DFT results

## MnS₄Sn (P2/m), strained +1.5% in shear between [010] and [001]
vdW-DF-C09 results
net magnetic moment: 0.5 μB per atom

## LaCo3Pd2 (Cmmm)
LDA results
net magnetic moment: 0.8 μB per atom

## CuFeSe2 (P-4m2), on the lattice of MnFeSe2
rVV10 results
net magnetic moment: 0.7 μB per atom

## Fe₂GaZr (Fm-3m)
LDA results
net magnetic moment: 0.2 μB per atom